Simulation summary

| crystal | space group | system | theory | remark | result |
|---|---|---|---|---|---|
| AuZn2InSe4 | I-42m | - | PET-OMAD-S (machine-learned potential) | - | c11 75.61 GPa; c12 52.11 GPa; c13 53.92 GPa; c33 75.44 GPa; c44 -6.58 GPa |
| VRuSi | No. 216 | - | PET-OMat-S (machine-learned potential) | - | c11 154.2 GPa; c12 159.1 GPa; c44 13.72 GPa |
| Ni2RhCo | No. 225 | - | SevenNet-0 (machine-learned potential) | - | c11 181.3 GPa; c12 217.3 GPa; c44 124.2 GPa |
| TiMoN2 | P4/mmm | - | SevenNet-l3i5 (machine-learned potential) | - | c11 290.0 GPa; c12 290.8 GPa; c13 158.5 GPa; c33 562.8 GPa; c44 12.91 GPa |
| TaAu7 | Im-3m | - | MACE-MPA-0 (machine-learned potential) | doubtful: the cell is unstable against strain in DFT | c11 140.7 GPa; c12 151.4 GPa; c44 56.13 GPa |
| LuCuPI | No. 156 | - | PET-OMat-S+D3(BJ) (machine-learned potential) | - | c11 62.51 GPa; c12 61.77 GPa; c13 33.64 GPa; c33 69.58 GPa; c44 -52.74 GPa |
| La2NAs | P3m1 | - | PET-OMat-S (machine-learned potential) | - | c11 54.03 GPa; c12 49.65 GPa; c13 49.76 GPa; c33 113.6 GPa; c44 -14.41 GPa |
| B2 RuTa | No. 221 | - | r2SCAN | doubtful: the cell is unstable against strain in DFT | c11 112.6 GPa; c12 347.6 GPa; c44 87.06 GPa |
| V2C | Fd-3m | - | PBEsol | doubtful: the cell is unstable against strain in DFT | c11 132.4 GPa; c12 262.9 GPa; c44 79.93 GPa |
| Au2PdSn | No. 187 | - | PBEsol | doubtful: the cell is unstable against strain in DFT | c11 101.6 GPa; c12 126.1 GPa; c13 107.2 GPa; c33 156.5 GPa; c44 31.54 GPa |
| Au3Cl2Br | No. 139 | - | PBE | doubtful: the cell is unstable against strain in DFT | c11 42.65 GPa; c12 43.43 GPa; c13 47.84 GPa; c33 78.75 GPa; c44 -2.79 GPa |
| AuAlTe2 | No. 166 | - | PET-MAD-S 1.6 (machine-learned potential) | - | c11 103.0 GPa; c12 55.41 GPa; c13 52.83 GPa; c33 95.65 GPa; c44 -60.83 GPa |
| BaClI | No. 216 | - | MACE-MPA-0 (machine-learned potential) | - | c11 43.24 GPa; c12 17.80 GPa; c44 -3.79 GPa |
| rock-salt VO | - | - | LDA | doubtful: the cell is unstable against strain in DFT | c11 575.6 GPa; c12 163.2 GPa; c44 -68.31 GPa |
| CrTaN2 | No. 123 | - | MACE-MPA-0 (machine-learned potential) | - | c11 284.3 GPa; c12 298.2 GPa; c13 119.0 GPa; c33 474.3 GPa; c44 5.63 GPa |
| MoCu | No. 166 | - | MACE-MPA-0 (machine-learned potential) | - | c11 239.0 GPa; c12 211.7 GPa; c13 130.9 GPa; c33 325.7 GPa; c44 52.39 GPa |
| cuprite-type Ag2O | Pn-3m | - | LDA | - | c11 104.1 GPa; c12 103.1 GPa; c44 -3.79 GPa |
| t-HfO2 | - | - | PBE | - | c11 364.9 GPa; c12 230.5 GPa; c13 56.90 GPa; c33 277.1 GPa; c44 6.59 GPa |
| BaSrPt2O6 | No. 187 | - | MACE-MPA-0+D3(BJ) (machine-learned potential) | - | c11 130.3 GPa; c12 59.04 GPa; c13 32.61 GPa; c33 188.2 GPa; c44 -28.85 GPa |
| LaAuO2 | R-3m | at 10 GPa | r2SCAN | - | c11 193.7 GPa; c12 107.3 GPa; c13 122.9 GPa; c33 254.1 GPa; c44 -8.12 GPa |
| Ca2TiSnO6 | No. 99 | - | rVV10 | doubtful: the cell is unstable against strain in DFT | c11 195.7 GPa; c12 91.30 GPa; c13 73.46 GPa; c33 66.25 GPa; c44 -39.27 GPa |
| TiMoAl | No. 216 | - | MACE-MPA-0 (machine-learned potential) | - | c11 93.20 GPa; c12 78.45 GPa; c44 -13.24 GPa |
| ZrIr | Pm-3m | - | rVV10 | doubtful: the cell is unstable against strain in DFT | c11 168.2 GPa; c12 191.6 GPa; c44 56.42 GPa |
| RuCoSi4 | R-3m | - | MACE-MPA-0 (machine-learned potential) | - | c11 197.9 GPa; c12 142.5 GPa; c13 149.4 GPa; c33 218.6 GPa; c44 30.07 GPa |
| SrCN2 | No. 166 | - | PET-OMat-S (machine-learned potential) | - | c11 -112.0 GPa; c12 372.6 GPa; c13 71.39 GPa; c33 375.5 GPa; c44 0.33 GPa |
| ZnAlC | No. 216 | - | PBE+D3 | doubtful: the cell is unstable against strain in DFT | c11 139.1 GPa; c12 97.98 GPa; c44 -158.3 GPa |
| Na2O | No. 224 | - | LDA+U | - | c11 30.35 GPa; c12 36.77 GPa; c44 14.68 GPa |
| Hf | Im-3m | - | r2SCAN | doubtful: the cell is unstable against strain in DFT | c11 65.80 GPa; c12 123.6 GPa; c44 56.93 GPa |
| LiAgH2 | No. 166 | - | PET-MAD-S 1.6 (machine-learned potential) | - | c11 87.99 GPa; c12 55.93 GPa; c13 31.61 GPa; c33 87.07 GPa; c44 -0.57 GPa |
| La2NiAlO6 | No. 148 | - | PET-OMat-S (machine-learned potential) | - | c11 198.8 GPa; c12 147.8 GPa; c13 90.87 GPa; c33 278.8 GPa; c44 0.55 GPa |
| SrSnO2 | No. 99 | - | PBEsol | doubtful: the cell is unstable against strain in DFT | c11 83.39 GPa; c12 98.21 GPa; c13 38.97 GPa; c33 24.05 GPa; c44 26.23 GPa |
| Cu2S | Fm-3m | - | PBEsol | doubtful | c11 130.7 GPa; c12 103.8 GPa; Poisson's ratio (Hill) 0.399; isotropic aggregate VP 4.756 km/s |